SrNbO3 in I4/mcm, (100) surface, 11.3 Å film; N12 (remark: doubtful: it includes the strain energy of another functional's geometry); surface energy 1.24 J/m2
(001) Na$_{4}$UO$_{5}$ surface in I4/m, 9.2 Å film; PBEsol; surface energy 0.55 J/m2
(010) Sc$_{6}$As$_{2}$S surface in C2/m, 7.4 Å film; PET-OMAD-S (machine-learned potential); surface energy 1.36 J/m2
ZrTi2Fe3 in P4/mmm, (110) surface, 8.4 Å film; EAM (force field); surface energy 2.01 J/m2
(100) NbPd$_{4}$ surface in I4/m, 6.2 Å film; HSE06 (remark: doubtful: it includes the strain energy of another functional's geometry); surface energy 2.06 J/m2
(110) RuFeIrSi surface in F$\bar{4}$3m, 4.2 Å film; PBEsol; surface energy 2.28 J/m2
(100) zircon-type holmium orthovanadate surface, 7.1 Å film; PBEsol (remark: doubtful: the cells may be in different spin or electronic states, so their differences needn't come from the stated change); surface energy 0.35 J/m2
(100) Pd$_{6}$CuZn$_{2}$ surface in Fmmm, 6.0 Å film; PBEsol; surface energy 1.80 J/m2
(10$\bar{1}$0) Sc$_{4}$PtNi$_{2}$Au surface in R$\bar{3}$m, 3.9 Å film; SevenNet-0 (machine-learned potential); surface energy 1.15 J/m2
(010) RuIrCo$_{4}$ surface in Amm2, 6.5 Å film; SevenNet-0 (machine-learned potential); surface energy 2.80 J/m2
Ti3Nb2Ru5 in P4/mmm, (110) surface, 8.7 Å film; HSE06 (remark: doubtful: it includes the strain energy of another functional's geometry); surface energy 2.57 J/m2
(110) Mg$_{4}$Ag$_{5}$Sn surface in P4/mmm, 9.6 Å film; r2SCAN; surface energy 0.73 J/m2
AuCu5 in Cmmm, (100) surface, 5.5 Å film; PET-OMat-S (machine-learned potential); surface energy 1.45 J/m2
(10$\bar{1}$0) YbNiAl surface in P$\bar{6}$2m, 5.7 Å film; PBEsol; surface energy 1.42 J/m2
(110) HfZrCoNi surface in Amm2, 7.6 Å film; PET-OMat-S (machine-learned potential); surface energy 1.63 J/m2
(100) Nb$_{2}$Mo surface in I4/mmm, 8.0 Å film; r2SCAN+rVV10 (remark: doubtful: it includes the strain energy of another functional's geometry); surface energy 3.21 J/m2
(001) cubic V$_{4}$GaSe$_{8}$ surface, 10.0 Å film; MACE-MPA-0 (machine-learned potential); surface energy 0.23 J/m2
Rh2Sn in Pnma, (001) surface, 4.0 Å film; HSE06 (remark: doubtful: it includes the strain energy of another functional's geometry); surface energy 1.75 J/m2
(110) Y$_{4}$RuPt$_{3}$ surface in P4/mmm, 7.3 Å film; r2SCAN; surface energy 1.35 J/m2
(11$\bar{2}$0) RuIrNi$_{2}$Al$_{4}$ surface in R$\bar{3}$m, 10.4 Å film; LDA (remark: doubtful: it includes the strain energy of another functional's geometry); surface energy 2.15 J/m2
(001) Ta$_{8}$Pt surface in Fmmm, 6.8 Å film; HSE06 (remark: doubtful: it includes the strain energy of another functional's geometry); surface energy 3.15 J/m2
(100) Ti$_{5}$Pd surface in Cmmm, 6.6 Å film; HSE06 (remark: doubtful: it includes the strain energy of another functional's geometry); surface energy 1.98 J/m2
(100) YNi$_{2}$Al$_{2}$ surface in I4/mmm, 7.9 Å film; r2SCAN; surface energy 1.65 J/m2
(101) RhPt$_{2}$Zn$_{3}$ surface in P4/mmm, 11.4 Å film; PBEsol; surface energy 2.09 J/m2
(11$\bar{2}$0) Fe$_{4}$Ni$_{3}$ surface in R3m, 4.9 Å film; r2SCAN; surface energy 2.34 J/m2
(101) Cr$_{3}$B$_{2}$ surface in P4/mbm, 5.1 Å film; PBEsol (remark: doubtful); surface energy 4.03 J/m2
(10$\bar{1}$0) Y$_{2}$MnGa$_{3}$ surface in P6$_{3}$/mmc, 9.5 Å film; PBEsol; surface energy 1.28 J/m2
(100) lanthanum vanadate surface in P4/nbm, 8.6 Å film; r2SCAN+rVV10; surface energy 0.70 J/m2
Sc3AlN4 in Pmmn, (010) surface, 11.1 Å film; HSE06; surface energy 1.18 J/m2
(001) Pd$_{4}$Ag surface in Immm, 20.8 Å film; MACE-MPA-0 (machine-learned potential); surface energy 1.55 J/m2
(11$\bar{2}$0) HfTaCN surface in R$\bar{3}$m, 6.3 Å film; PBEsol; surface energy 3.25 J/m2
TaReSi in P-62m, (10-10) surface, 11.8 Å film; r2SCAN+SOC; surface energy 2.61 J/m2